Calculated properties

## ordered AlSb0.5As0.5 (P-4m2, No. 115), Cr_i defect, chemically ordered alloy
r2SCAN+rVV10 results
d_min(Cr–Al), q = +2: 2.77 Å